First-principles data

crystal & space group & system & theory & remark & mean electron effective mass [m_e] & lab value \\
\hline
PbCdSTe & R3m & - & DFT-r2SCAN & - & 0.17 & - \\
In$_2$SeSH$_2$ & Pm & 2 + 2 superlattice & DFT (LDA) & doubtful: it relaxed to a cell whose proportions differ from the given one's by over 8% & 0.24 & - \\
Rb2Al2BiAsH2 & Pc & 2 + 2 superlattice & DFT-r2SCAN & - & 0.14 & - \\
Zn$_2$SeS & P-4m2 & 2 + 2 superlattice & DFT-PBEsol & - & 0.13 & - \\
Ga2AlInPAs3 & Pmm2 & 2 + 2 superlattice & DFT-HSE06 & - & 0.09 & - \\
LaAlTeSe & Pm & 1 + 1 superlattice & DFT-r2SCAN & - & 0.41 & - \\
Rb₂TeSeS₄ & P1 & - & DFT-PBEsol & - & 0.87 & - \\
Cd$_4$MgHgSe$_4$Te$_2$ & Pmm2 & 1 + 1 superlattice & PBEsol+D3 & - & 0.06 & - \\
Y$_2$SeSF$_2$ & P2/c & 2 + 2 superlattice & DFT-r2SCAN & - & 0.76 & - \\
phosphonitrile chloride (PNCl$_2$) & Cmc2$_1$ & - & r2SCAN+D3(BJ) & - & 1.70 & - \\
UAs$_2$O$_6$ & C2/m & - & HSE06+D3(BJ) & doubtful & 7.68 & - \\
CsAlBiH & P3m1 & - & DFT-PBEsol & - & 0.06 & - \\
CdHgC2N4 & P-3m1 & 3 + 3 superlattice & DFT-PBEsol & - & 0.97 & - \\
zinc-blende germanium carbide & - & - & DFT-r2SCAN & - & 0.32 & - \\
CsTlNiSe$_2$ & Imm2 & - & DFT-r2SCAN & - & 0.64 & - \\
Ag$_2$InGaO$_4$ & P2/m & 1 + 1 superlattice & DFT-PBEsol & - & 0.31 & - \\
SnSe2 & I-42d & - & DFT-r2SCAN & - & 0.26 & SnSe2 (trigonal, P-3m1): electron mass 2.9 m_e (density-of-states) \\
KInO$_2$ & P6$_3$/mmc & - & DFT (LDA) & - & 0.31 & - \\
wurtzite MgS & P63mc & - & HISS & - & 0.28 & - \\
BaCaZn$_2$Bi$_2$H$_2$ & Pm & 1 + 1 superlattice & DFT-r2SCAN & - & 0.07 & - \\
Cs$_2$Tl$_2$NiPdSe$_4$ & Pmn2$_1$ & 2 + 2 superlattice & r2SCAN-L & - & 0.69 & - \\
tetragonal silver indium disulfide & - & - & DFT-PBEsol & doubtful: the gap is so narrow that the bands may be inverted & 0.06 & - \\
MgYCuP$_2$ & P3m1 & - & mBJ & - & 0.53 & - \\
Be$_8$CoIrAl$_2$ & P-4m2 & 1 + 1 superlattice & DFT-PBEsol & doubtful & 0.22 & - \\